First-principles data

r2SCAN+U+rVV10 gives W2CoCl10 [Cc] an E_exf of 12.3 meV Å⁻², a layer exfoliation energy (ΔE_exf) of 52 meV/atom, an E_exf (lower-energy stacking) of 12.9 meV Å⁻² and a vacuum level shift ΔE_vac across the layer of 0.02 eV.

r2SCAN+rVV10 gives VTaCSe2 [P3m1] an E_exf of 25.9 meV Å⁻², a layer exfoliation energy (ΔE_exf) of 47 meV/atom, a Fermi-level DOS of the isolated layer of 0.20 per eV per atom, a single-layer band overlap of 0.23 eV and a vacuum level shift ΔE_vac across the layer of 0.36 eV.